optB88-vdW//rev-vdW-DF2 predicts that the elementary step Ru(C2H5)* + * → Ru(C2H4)* + H* on Ru(10-11) (remark: this method puts whole depositions too far uphill) has a reaction energy with each species adsorbed separately of -0.24 eV.
HSE06-D3(BJ)//r2SCAN+rVV10 gives the reaction O-H* + Ru(tmm)(CO)3 → O-Ru(CO)3(tmm·H)* (Ru(tmm)(CO)3 = tricarbonyl(trimethylenemethane)ruthenium) on Cu2O(100) with 5.6 bridging OH/nm² (model of native copper oxide) (1.43 nm² cell) (remark: not checked against measurements) a ΔE_rxn (separated reactants → adsorbed products) of -0.04 eV.
rev-vdW-DF2 predicts that loss of one H atom from adsorbed HCN to the surface, forming CN* and H*, on Si-terminated CoSi2(111) (remark: not checked against measurements) has a reaction energy with each species adsorbed separately of 0.30 eV.
optB88-vdW//rev-vdW-DF2 predicts that the elementary step HCO* + * → CH* + O* on Mo(110) (remark: not checked against measurements) has a reaction energy with each species adsorbed separately of -1.86 eV.
RPBE//r2SCAN+rVV10 predicts that the ligand transfer F* + AlCl(CH3)2 → Cl* + AlF(CH3)2, which hands Cl to a top Al atom (originally bonded to 3 O and 3 F; already with 1 Cl in place of as many F) on fluorinated α-Al2O3(0001) with 15.3 F/nm² (1.37 nm² cell) (remark: not checked against measurements; a surface atom is also pulled from its site) has a ΔE from separated reactants to adsorbed products, prior to desorption of 0.67 eV.
optB88-vdW//rev-vdW-DF2 gives the reaction C2H5* + O* → CH3CH* + OH* on Rh(211) (remark: not checked against measurements) a reaction energy with each species adsorbed separately of -0.32 eV.
optB88-vdW//r2SCAN+rVV10 predicts that the reaction O-[C4H12NSi]* + Hf(NMe2)4 → O-Hf(NMe2)3* + [C4H12NSi]NMe2 (Hf(NMe2)4 = tetrakis(dimethylamido)hafnium) at a full inhibitor layer of bis(dimethylamino)dimethylsilane (bound by SiMe2(NMe2)2 + H* → SiC4H12N* + C2H7N; 1.7 per nm²), less one molecule per cell, on amorphous HfO2 with 6.7×10¹⁴ OH/cm² (1.19 nm² cell) (remark: not checked against measurements; one patch of a glass that a learned potential made; other bonds change too; the separated products may be too high) has a ΔE_rxn (separated reactants → separated products) of -0.26 eV.
r2SCAN+rVV10//rev-vdW-DF2 predicts that bond cleavage in MoF6* yielding MoF5* and F* on the Mo/N-terminated (001) facet of β-phase Mo2N (remark: this method puts whole depositions too far uphill; may include the slab's own magnetism) has a reaction energy with each species adsorbed separately of -2.28 eV.
optB88-vdW//rev-vdW-DF2 gives the reaction Ti(CH3CH(CH3)O)* → Ti(CH3C(CH3)O)* + H* on Si-terminated C49-TiSi2(021) (axes a < c < b) (remark: this method puts whole depositions too far uphill) a reaction energy with each species adsorbed separately of 0.31 eV.
rev-vdW-DF2 gives Ta(NH)Cl4(ads) → Ta(NH)Cl3(ads) + Cl(ads) on ε-TaN(10-11) (N termination) (remark: this method puts whole depositions too far uphill; a bond is so stretched that an adsorbate may be little more than its pieces) a reaction energy with each species adsorbed separately of -1.28 eV.
rev-vdW-DF2 gives *PF2 → *PF + *F on the Al/Rh-terminated RhAl(110) facet (remark: not checked against measurements) a reaction energy with each species adsorbed separately of 0.05 eV.
HSE06-D3(BJ)//r2SCAN+rVV10 predicts that the reaction Si-H* + PH2(tBu) → Si-PH(tBu)* + H2 (PH2(tBu) = (tert-butyl)phosphine) on Si(110) at 1 ML H coverage (one H on every top-layer Si) (1.25 nm² cell) (remark: not checked against measurements) has a ΔE_rxn (separated reactants → adsorbed products) of -0.44 eV, a ΔE_rxn (separated reactants → separated products) of -0.36 eV and a ΔE_des (gaseous product) of 0.08 eV.